Computed values

r²SCAN+rVV10 shifted to the HSE06 gap predicts that ScInBr4 [C2/m] has a theoretical absorption onset relative to the band gap of 0.67 eV, a direct absorption onset at α = 10 μm⁻¹ of 3.28 eV, an optical absorption coefficient for vertical transitions at a wavelength of 589 nm of 0.00 per μm and an ideal solar cell efficiency for a 0.5 μm thick absorber with direct absorption only of 6.2 %.
r²SCAN+rVV10 predicts that RbLi2IBr2 [P21/m] has an energy separation ΔE to the next valence band of 0.00 eV.
r2SCAN meta-GGA gives ScNiSn [P-62m] (remark: metallic, and in good metals electrons carry most of the heat) a ratio of bulk to shear moduli (K/G) of 1.79, a longitudinal acoustic velocity of 5.35 km s⁻¹, a vt of 3.03 km s⁻¹, an average speed of sound of 3.37 km s⁻¹, a Debye temperature of 386 K and a κ_min of 0.94 W m-1 K-1.
r²SCAN+rVV10 gives C5H9NO3S [P-1] a number of 2p electrons per carbon atom in filled states of 2.7, an occupied C 2p band center relative to the valence band maximum of -5.22 eV, a number of 1s electrons per hydrogen atom in filled states of 0.6, an occupied H 1s band center relative to the valence band maximum of -5.38 eV, a number of 2p electrons per oxygen atom in filled states of 4.4 and an occupied O 2p band center relative to the valence band maximum of -4.51 eV.